DFT results

Within r²SCAN, K4Tl3MnO8 (C2/m) is found to have an absolute local spin moment on Mn including SOC of 3.32 μ_B.
Within r²SCAN, monoclinic AgPu₂O₈ (C2/m, No. 12) is found to have an absolute local spin moment on Ag including SOC of 0.35 μ_B and an absolute local spin moment on Pu including SOC of 0.96 μ_B.
monoclinic Pb₂Cu₂Cl₇ (C2/m, No. 12) was studied in r²SCAN+U+rVV10, where its absolute local spin moment on Cu including SOC equals 0.32 μ_B.
orthorhombic Hf₂Ni₃Rh₃ (Pmmm, No. 47) was studied in r²SCAN, where its absolute local spin moment on Ni including SOC equals 0.52 μ_B, its absolute local spin moment on Rh including SOC equals 0.27 μ_B and its total m_s (with SOC) equals 1.87 μB per formula unit.
Within r²SCAN, CoRu4Ir4 (I4/mmm) is found to have an absolute local spin moment on Co including SOC of 1.69 μ_B and a total m_s (with SOC) of 1.53 μB per formula unit.
monoclinic TlUF₅ (P2₁/c, No. 14) was studied in r²SCAN+U, where its absolute local spin moment on U including SOC equals 1.56 μ_B and its total m_s (with SOC) equals 1.90 μB per formula unit.
Within r²SCAN+U, tetragonal MnHfSnO₆ (P4₂nm, No. 102) is found to have an absolute local spin moment on Mn including SOC of 2.65 μ_B.
tetragonal Sr₂NiRh₄Sb₃ (P-4m2, No. 115) was studied in r²SCAN, where its absolute local spin moment on Ni including SOC equals 0.77 μ_B and its total m_s (with SOC) equals 0.91 μB per formula unit.